First-principles data

planar-constrained hexagonal h-AlN with 16.7% of the cations replaced by Ga and 16.7% by Gd, no applied stress, one SQS realization with cell contents Al32Ga8Gd8N48
functional: r²SCAN+rVV10
effective coordination number of Al: 4.2
mean bond length of Al: 1.957 Å
effective coordination number of Ga: 4.0
mean bond length of Ga: 1.992 Å
effective coordination number of Gd: 4.7
mean bond length of Gd: 2.251 Å

planar-constrained hexagonal h-AlN with 16.7% of the cations replaced by Ca and 16.7% by Zr, εxx = εyy = +3% referred to the wurtzite phase's (0001) plane, one SQS realization, Al32Ca8Zr8N48
functional: r²SCAN+rVV10
effective coordination number of Al: 3.9
mean bond length of Al: 1.927 Å
effective coordination number of Ca: 4.7
mean bond length of Ca: 2.246 Å
effective coordination number of Zr: 4.5
mean bond length of Zr: 2.093 Å

zinc blende AlN with Sr on 25% of the cation sites and Ge on 25% of the cation sites, stress-free, one quasi-random Al24Sr12Ge12N48 cell
functional: r²SCAN+rVV10
effective coordination number of Al: 3.7
mean bond length of Al: 1.906 Å
effective coordination number of Ge: 3.8
mean bond length of Ge: 1.892 Å
effective coordination number of Sr: 4.0
mean bond length of Sr: 2.403 Å

vacancy-compensated Zr-doped Al0.75Sc0.25N in the layered hexagonal phase, kept flat, with 6.25% Zr and 2.08% vacancies per cation site, εxx = εyy = +1% referred to the wurtzite phase's (0001) plane, one SQS realization, Al32Sc12Zr3N48
functional: r²SCAN+rVV10
effective coordination number of Al: 3.8
mean bond length of Al: 1.890 Å
effective coordination number of Sc: 4.5
mean bond length of Sc: 2.067 Å
effective coordination number of Zr: 4.6
mean bond length of Zr: 2.065 Å

layered hexagonal (held flat) AlN with Zn on 8.33% of the cation sites and Ti on 8.33% of the cation sites, clamped to the wurtzite phase's (0001) plane at +2% biaxial strain, one quasi-random Al40Zn4Ti4N48 cell
functional: r²SCAN+rVV10
effective coordination number of Al: 3.9
mean bond length of Al: 1.878 Å
effective coordination number of Zn: 3.9
mean bond length of Zn: 1.979 Å
effective coordination number of Ti: 4.3
mean bond length of Ti: 1.928 Å

planar-constrained hexagonal h-AlN with 16.7% of the cations replaced by Mg and 16.7% by Zr, εxx = εyy = -1% referred to the wurtzite phase's (0001) plane, one SQS realization, Al32Mg8Zr8N48
functional: r²SCAN+rVV10
effective coordination number of Al: 3.4
mean bond length of Al: 1.827 Å
effective coordination number of Mg: 3.7
mean bond length of Mg: 1.974 Å
effective coordination number of Zr: 4.1
mean bond length of Zr: 2.029 Å

rock salt AlN with In on 12.5% of the cation sites and Gd on 12.5% of the cation sites, stress-free, one quasi-random Al36In6Gd6N48 cell
functional: r²SCAN+rVV10
effective coordination number of Al: 5.3
mean bond length of Al: 2.046 Å
effective coordination number of Gd: 5.9
mean bond length of Gd: 2.321 Å
effective coordination number of In: 5.7
mean bond length of In: 2.232 Å

tetragonal (P42/nmc) Hf0.5Zr0.5O2 co-doped with 12.5 at.% Al and 6.25 at.% Mo (cation basis), no applied stress, one SQS realization with cell contents Hf13Zr13Al4Mo2O64
functional: r²SCAN+rVV10
remark: the tetragonal cell is distorted, and is tetragonal only on average
effective coordination number of Al: 4.5
mean bond length of Al: 1.851 Å
effective coordination number of Hf: 6.4
mean bond length of Hf: 2.123 Å
effective coordination number of Zr: 6.3
mean bond length of Zr: 2.131 Å

cubic zinc-blende AlN with 4.17% of the cations substituted by Sb, no applied stress, one SQS realization with cell contents Al46Sb2N48
functional: r²SCAN+rVV10
effective coordination number of Al: 4.0
mean bond length of Al: 1.896 Å
effective coordination number of Sb: 4.0
mean bond length of Sb: 2.130 Å
effective coordination number of N: 3.9
mean bond length of N: 1.901 Å